Simulation summary

crystal & symmetry & system & theory & remark & result & measured \\
\hline
InS & Pnnm & +4.5% shear strain between [010] and [001] & DD-r2SCANH & - & calculated band-gap energy 2.33 eV & unstrained InS (β, orthorhombic, Pnnm): band gap 2.07 eV (indirect) \\
Al2O3 & Pna2_1 & - & DD-r2SCANH & - & threshold energy for strong absorption (10 per micrometer) 9.832 eV; reflectance (589 nm) 5.452 %; 589 nm refractive index 1.609; optical constant k at λ = 589 nm 0.000; 193 nm refractive index 1.695; optical constant k at λ = 193 nm 0.000 & Al2O3 (sapphire, R-3c): refractive index 1.769 (at 589.3 nm, 293 K) \\
Ba2IrPdO6 & Fm-3m & - & CHGNet 0.3.0 (machine-learned potential) & - & polycrystalline longitudinal elastic wave velocity v_l 4.090 km s⁻¹; aggregate shear-wave velocity V_S 1.494 km s⁻¹; Debye characteristic temperature from elastic data 206.5 K & - \\
CsAgAu2Se2 & C2/m & (001)-plane biaxial strain: +1.6%, cell clamped out of plane & HSE06 & - & calculated smallest direct gap 3.045 eV; harmonic mean of the directional hole effective masses 0.593 mₑ; strain energy per atom 1.255 meV/atom; avg. in-plane stress (+ = tension) 0.377 GPa & - \\
CoNi3Ge2 & P4mm & - & r2SCAN-L & - & DOS near E_F (about ±0.2 eV) 0.700 states/eV per atom & - \\
CuFeBr2I2 & C2 & - & HSE06 & - & magnetic moment 0.00 Bohr magnetons per atom & - \\
RhAlCu2 & Pmm2 & ε_biax = -2% in the (001) plane & LAK & - & calculated band-gap energy 0.00 eV & - \\
Rn & P63/mmc & - & HSE06+D3 & - & mass per unit volume 4.794 g/cm^3; average nearest-neighbor distance 4.773 Å; lattice constant a 4.774 Å; unit-cell parameter c 7.793 Å & - \\
Ca2LuRuO6 & C2/m & - & PBEsol & - & magnetic moment 0.30 Bohr magnetons per atom & - \\
CrTi2HfC2N2 & Cm & 42% unlike-species pairs, Cm ordering & HSE06 & - & magnetic moment 0.30 Bohr magnetons per atom & - \\
MnSe & P6_3/mmc & UUDD spin arrangement & r2SCAN & doubtful: it relaxed to a cell whose proportions differ from the given one's by over 8% & magnetic moment 0.00 Bohr magnetons per atom & - \\
Ni3GaVSe8 & R3m & - & PET-OMat-S (machine-learned potential) & - & compression modulus 51 GPa & - \\